Simulation summary

Q: What does transition-state theory on optB88-vdW//r2SCAN+rVV10 give for the reaction MoH(C5H5)2* + H2 → MoH2(C5H5)2* + H* (with that H on an atom that held the fragment) on amorphous SiO2 with 4.1 OH per nm², carrying the product of O-H* + MoCp2H2 → O-MoH(C5H5)2* + H2 (in-plane cell area 1.45 nm², pressure of the gas 10 Pa) (remark: not checked against measurements; an approximate top, which may be no true saddle; one patch of a glass that a learned potential made; the precursor's own reaction is doubtful; the slab has a lower form)?
A: The activation energy of the reaction from the adsorbed state, from the local Arrhenius slope at 250 °C is 1.22 eV, the log10 of the rate constant from the adsorbed state in s⁻¹ at 250 °C is -0.1 and the base-10 logarithm of the per-site forward rate in s⁻¹ at 250 °C, assuming no reverse reaction is -7.4.

Q: What does HSE06 on r2SCAN geometries give for a Ga atom (bonded to 4 O; 3.10 Å from the defect) at interstitial H (charge +1; as a hydroxyl; nearest metals Ga at 2.3 Å, Ga at 2.6 Å, In at 2.7 Å, Ga at 2.9 Å and Ga at 3.1 Å) in underdense amorphous InGaZnO₄ of density 4.75 g/cm³ (remark: such values missed their lab check; a learned potential made the glass; includes a lasting rearrangement of the glass)?
A: The ⁷¹Ga QCC (C_Q) is 20.2 MHz.